{"formula": "calcite LuBO3", "sg": "R-3c", "case": "temperature: 100", "xc": "r2SCAN", "highest principal lattice thermal conductivity (LTC) at 100 K from an r2SCAN phonon BTE calculation [W/(m K)]": 38.86, "average lattice thermal conductivity κ_L at 100 K without isotope scattering (Boltzmann transport equation, r2SCAN) [W/(m K)]": 35.97, "Γ_4ph/Γ_total of heat-carrying phonons at 100 K (r2SCAN, BTE) [%]": 1.2, "Λ_50 at 100 K (phonon BTE, r2SCAN) [nm]": 308.5, "lattice contribution to the thermal conductivity along a at 100 K (Boltzmann transport, r2SCAN functional) [W/(m K)]": 34.46, "b-axis κ_l at T = 100 K obtained by solving the BTE with the r²SCAN functional [W/(m K)]": 34.46}
{"formula": "Cs2HfS3", "sg": "Cmcm", "case": "temperature: 100", "xc": "r2SCAN+rVV10", "highest principal lattice thermal conductivity (LTC) at 100 K from an r2SCAN phonon BTE calculation [W/(m K)]": 2.74, "average lattice thermal conductivity κ_L at 100 K without isotope scattering (Boltzmann transport equation, r2SCAN) [W/(m K)]": 1.87, "Γ_4ph/Γ_total of heat-carrying phonons at 100 K (r2SCAN, BTE) [%]": 8.3, "Λ_50 at 100 K (phonon BTE, r2SCAN) [nm]": 21.5, "lattice contribution to the thermal conductivity along a at 100 K (Boltzmann transport, r2SCAN functional) [W/(m K)]": 1.28, "b-axis κ_l at T = 100 K obtained by solving the BTE with the r²SCAN functional [W/(m K)]": 1.52}
{"formula": "Na2Zn2O3", "sg": "P43212", "case": "temperature: 100", "xc": "r2SCAN", "highest principal lattice thermal conductivity (LTC) at 100 K from an r2SCAN phonon BTE calculation [W/(m K)]": 14.43, "average lattice thermal conductivity κ_L at 100 K without isotope scattering (Boltzmann transport equation, r2SCAN) [W/(m K)]": 14.53, "Γ_4ph/Γ_total of heat-carrying phonons at 100 K (r2SCAN, BTE) [%]": 3.0, "Λ_50 at 100 K (phonon BTE, r2SCAN) [nm]": 184.8, "lattice contribution to the thermal conductivity along a at 100 K (Boltzmann transport, r2SCAN functional) [W/(m K)]": 14.43, "b-axis κ_l at T = 100 K obtained by solving the BTE with the r²SCAN functional [W/(m K)]": 14.43}
{"formula": "LaSiTe3", "sg": "P21/c", "case": "temperature: 100", "xc": "r2SCAN", "highest principal lattice thermal conductivity (LTC) at 100 K from an r2SCAN phonon BTE calculation [W/(m K)]": 2.74, "average lattice thermal conductivity κ_L at 100 K without isotope scattering (Boltzmann transport equation, r2SCAN) [W/(m K)]": 2.40, "Γ_4ph/Γ_total of heat-carrying phonons at 100 K (r2SCAN, BTE) [%]": 2.6, "Λ_50 at 100 K (phonon BTE, r2SCAN) [nm]": 76.1, "lattice contribution to the thermal conductivity along a at 100 K (Boltzmann transport, r2SCAN functional) [W/(m K)]": 2.22, "b-axis κ_l at T = 100 K obtained by solving the BTE with the r²SCAN functional [W/(m K)]": 2.74}
{"formula": "Ba4Ta2O9", "sg": "P321", "case": "temperature: 100", "xc": "r2SCAN", "highest principal lattice thermal conductivity (LTC) at 100 K from an r2SCAN phonon BTE calculation [W/(m K)]": 4.27, "average lattice thermal conductivity κ_L at 100 K without isotope scattering (Boltzmann transport equation, r2SCAN) [W/(m K)]": 3.99, "Γ_4ph/Γ_total of heat-carrying phonons at 100 K (r2SCAN, BTE) [%]": 3.7, "Λ_50 at 100 K (phonon BTE, r2SCAN) [nm]": 122.5, "lattice contribution to the thermal conductivity along a at 100 K (Boltzmann transport, r2SCAN functional) [W/(m K)]": 3.79, "b-axis κ_l at T = 100 K obtained by solving the BTE with the r²SCAN functional [W/(m K)]": 3.79}
{"formula": "Ag2AlBS4", "sg": "I-4", "case": "temperature: 100", "xc": "r2SCAN+rVV10", "highest principal lattice thermal conductivity (LTC) at 100 K from an r2SCAN phonon BTE calculation [W/(m K)]": 4.57, "average lattice thermal conductivity κ_L at 100 K without isotope scattering (Boltzmann transport equation, r2SCAN) [W/(m K)]": 4.23, "Γ_4ph/Γ_total of heat-carrying phonons at 100 K (r2SCAN, BTE) [%]": 15.3, "Λ_50 at 100 K (phonon BTE, r2SCAN) [nm]": 32.1, "lattice contribution to the thermal conductivity along a at 100 K (Boltzmann transport, r2SCAN functional) [W/(m K)]": 4.57, "b-axis κ_l at T = 100 K obtained by solving the BTE with the r²SCAN functional [W/(m K)]": 4.57}